Computed values

amorphous InGaZnO4 (cooled at 3 K/ps), Ga atom (bonded to 4 O; to 5 O without the defect; 3.67 Å from the defect) at interstitial H (charge -1; as a hydroxyl; nearest metals Ga at 2.4 Å, In at 2.5 Å, Zn at 2.6 Å, In at 2.6 Å and Ga at 3.5 Å)
functional: DFT (r2SCAN)
remark: not checked against measurements; a learned potential made the glass; metals trap two of the electrons, and in HSE06 such forms are almost never as stable as charge +1; includes a lasting rearrangement of the glass; without the cell's charged background, about 0.2 eV higher per unit of positive charge; with the core hole its sign may differ
initial-state Ga 1s binding-energy shift (relative to its element's mean in the defect-free film): 0.14 eV
initial-state Ga 1s binding-energy shift (relative to the same atom without the defect): 0.39 eV